Calculated properties

At the HSEsol level, SrLaVO4 (Cmcm) (remark: doubtful) shows a computed energy gap of 0.56 eV.
At the r²SCAN level, the (110) surface of MoPtPdNi (P4mm) (3.8 Å film) shows a computed energy gap of 0.00 eV.
At the HISS+SOC level, the (001) facet of tungsten titanium oxide WTiO4 (P21, #4) (d_slab = 15.2 Å) shows a computed energy gap of 0.67 eV.
At the HSE06 level, Ru4FeAl5 (P4/mmm) shows a computed energy gap of 0.00 eV.